DFT results

| formula | symmetry | case | measured | theory | computed band gap E_g [eV] |
|---|---|---|---|---|---|
| rhombohedral Sr8RuIrO12 | R-3, No. 148 | - | - | DFT-HSE06 | 0.85 |
| In3Al3As2Sb4 | P3m1 | - | - | DFT-r2SCAN | 0.00 |
| Ga4Al4As6BiSb | Pm | - | - | DFT (LDA) | 0.00 |
| ZnZr | Pm-3m | - | - | DFT-PBEsol | 0.00 |
| tetragonal CrO | P4_2/mmc, No. 131 | -1.6% biaxial strain in the (001) plane | - | SCAN0 | 4.39 |
| CdSr2RhO5 | Immm | -1.5% biaxial strain in the (001) plane | - | DFT-HSE06 | 0.00 |
| Cd4ZnS5 | I-4m2 | -0.8% biaxial strain in the (001) plane | - | DFT-HSE06 | 2.25 |
| rock-salt ZnO | Fm-3m, No. 225 | -1% uniaxial strain along [111] | unstrained ZnO (phase not stated): band gap = 3.35 eV (bulk literature value) | TASK | 2.40 |